First-principles data

Compound & Symmetry & Case & Method & CBM depth below vacuum [eV] & experiment \\
\hline
PdSe$_2$O$_5$ & No. 15 & (100)-oriented surface, Se-terminated, with 2 O beneath, from the bulk band edges & r²SCAN+rVV10 & 4.23 & - \\
rhombohedral BaTiO$_3$ & No. 160 & (11$\bar{2}$0)-oriented surface, terminated by half a layer of O, with BaTiO beneath, from the bulk band edges & r²SCAN & 3.36 & BaTiO3 (phase not stated): electron affinity = 3.82 eV (conduction band minimum relative to vacuum) \\
cadmium scandium selenide CdSc$_2$Se$_4$ & No. 227 & (110)-oriented surface, terminated by half a layer of Sc, with Se beneath, from the bulk band edges & HSE & 4.13 & - \\
magnesium zinc zirconium oxide MgZnZrO$_4$ & No. 74 & (101)-oriented surface, terminated by half a layer of Mg, with Zn beneath, from the bulk band edges & HSE & 0.89 & - \\
barium aluminum arsenide Ba$_3$Al$_2$As$_4$ & No. 62 & (001)-oriented surface, As-terminated, with 2 Al beneath, from the bulk band edges & HSE & 3.29 & - \\
cesium magnesium chloride Cs$_2$MgCl$_4$ & No. 62 & (100)-oriented surface, Cs-terminated, with half a layer of Cl and Cs beneath, from the bulk band edges & HSE & 0.35 & - \\
strontium aluminum sulfide SrAl$_2$S$_4$ & No. 70 & (001)-oriented surface, terminated by half a layer of Sr, with S beneath, from the bulk band edges & r²SCAN & 0.60 & - \\
AgPS & No. 62 & (100)-oriented surface, S-terminated, with Ag beneath, from the bulk band edges & r²SCAN & 4.27 & - \\
indium vanadium oxide InV$_2$O$_6$ & No. 2 & (010)-oriented surface, O-terminated, with V beneath, from the bulk band edges & r²SCAN+U & 4.57 & - \\
Hg5O4Cl2 & Ibam & (010) surface, ending in half a plane of Hg over Cl, from the bulk band edges & r²SCAN & 6.03 & - \\
calcium indium rhodium oxide Ca$_2$InRhO$_6$ & No. 14 & (10$\bar{1}$)-oriented surface, O-terminated, with O, O and Ca$_2$InRh beneath, from the bulk band edges & HSE & 5.10 & - \\
LaSb$_3$O$_9$ & No. 63 & (001)-oriented surface, terminated by half a layer of LaO, with O beneath, from the bulk band edges & r²SCAN & 2.96 & - \\